First-principles data

[LAK on r2SCAN+rVV10 geometries] chlorine-doped 2H-MoSe2 (P63/mmc) at a doping level of 5.0×10²⁰ atoms/cm³ (1.56% Se-site substitution), bulk layered crystal, periodic array of neutral dopants, at the undoped r2SCAN+rVV10 lattice, site symmetry 3m, no spin-orbit coupling (remark: not checked against measurements; another form is close in energy, and other methods may prefer it): energy of the conduction valley at 0.25 of the way from K to H relative to the band edge (undoped host) = 0.172 eV, change on doping in the energy of the conduction valley at 0.25 of the way from K to H relative to the band edge = 0.070 eV, depth of the valence valley at K below the valence band edge (undoped host) = 0.315 eV, change on doping in the depth of the valence valley at K below the valence band edge = -0.007 eV
[TASK on r2SCAN+rVV10 geometries] tin-doped 2H-MoSe2 (P63/mmc) at a doping level of 6.7×10²⁰ atoms/cm³ (4.17% Mo-site substitution), bulk layered crystal, periodic array of neutral dopants, at the undoped r2SCAN+rVV10 lattice, no spin-orbit coupling (remark: not checked against measurements): energy of the conduction valley at 0.25 of the way from K to H relative to the band edge (undoped host) = 0.032 eV, depth of the valence valley at K below the valence band edge (undoped host) = 0.330 eV
[r2SCAN on r2SCAN+rVV10 geometries] fluorine-doped 2H-MoSe2 (P63/mmc) at a doping level of 3.2×10²⁰ atoms/cm³ (1% Se-site substitution), bulk layered crystal, periodic array of neutral dopants, at the undoped r2SCAN+rVV10 lattice, site symmetry m, no spin-orbit coupling (remark: not checked against measurements; another form is close in energy, and other methods may prefer it): energy of the conduction valley at 0.25 of the way from K to H relative to the band edge (undoped host) = 0.179 eV, change on doping in the energy of the conduction valley at 0.25 of the way from K to H relative to the band edge = -0.026 eV, depth of the valence valley at K below the valence band edge (undoped host) = 0.322 eV, change on doping in the depth of the valence valley at K below the valence band edge = 0.002 eV
[LAK on r2SCAN+rVV10 geometries] 2H-MoSe2 (P63/mmc) with W on 4.17% of the Mo sites (6.7×10²⁰ cm⁻³), bulk layered crystal, periodic array of neutral dopants, at the undoped r2SCAN+rVV10 lattice, no spin-orbit coupling (remark: not checked against measurements): energy of the conduction valley at 0.25 of the way from K to H relative to the band edge (undoped host) = 0.172 eV, change on doping in the energy of the conduction valley at 0.25 of the way from K to H relative to the band edge = 0.004 eV, depth of the valence valley at K below the valence band edge (undoped host) = 0.315 eV, change on doping in the depth of the valence valley at K below the valence band edge = -0.004 eV
[r2SCAN on r2SCAN+rVV10 geometries] 2H-MoSe2 (P63/mmc) with Br on 2.08% of the Se sites (6.7×10²⁰ cm⁻³), bulk layered crystal, periodic array of neutral dopants, at the undoped r2SCAN+rVV10 lattice, no spin-orbit coupling (remark: not checked against measurements): energy of the conduction valley at 0.25 of the way from K to H relative to the band edge (undoped host) = 0.179 eV, change on doping in the energy of the conduction valley at 0.25 of the way from K to H relative to the band edge = 0.069 eV, depth of the valence valley at K below the valence band edge (undoped host) = 0.323 eV, change on doping in the depth of the valence valley at K below the valence band edge = -0.008 eV
[HSE06 on r2SCAN+rVV10 geometries] titanium-doped 2H-WS2 (P63/mmc) at a doping level of 7.7×10²⁰ atoms/cm³ (4.17% W-site substitution), bulk layered crystal, periodic array of neutral dopants, at the undoped r2SCAN+rVV10 lattice, no spin-orbit coupling (remark: not checked against measurements): energy of the conduction valley at 0.25 of the way from K to H relative to the band edge (undoped host) = 0.122 eV, change on doping in the energy of the conduction valley at 0.25 of the way from K to H relative to the band edge = 0.006 eV
[TASK on r2SCAN+rVV10 geometries] tellurium-doped 2H-WSe2 (P63/mmc) at a doping level of 6.7×10²⁰ atoms/cm³ (2.08% Se-site substitution), bulk layered crystal, periodic array of neutral dopants, at the undoped r2SCAN+rVV10 lattice, no spin-orbit coupling (remark: not checked against measurements): energy of the conduction valley at 0.25 of the way from K to H relative to the band edge (undoped host) = 0.096 eV, change on doping in the energy of the conduction valley at 0.25 of the way from K to H relative to the band edge = 0.032 eV, depth of the valence valley at K below the valence band edge (undoped host) = 0.222 eV, change on doping in the depth of the valence valley at K below the valence band edge = -0.010 eV
[HSE06 on r2SCAN+rVV10 geometries] hafnium-doped 2H-MoSe2 (P63/mmc) at a doping level of 6.7×10²⁰ atoms/cm³ (4.17% Mo-site substitution), bulk layered crystal, periodic array of neutral dopants, at the undoped r2SCAN+rVV10 lattice, no spin-orbit coupling (remark: not checked against measurements; its carriers are neither clearly free nor bound): energy of the conduction valley at 0.25 of the way from K to H relative to the band edge (undoped host) = 0.170 eV, change on doping in the energy of the conduction valley at 0.25 of the way from K to H relative to the band edge = 0.012 eV, depth of the valence valley at K below the valence band edge (undoped host) = 0.272 eV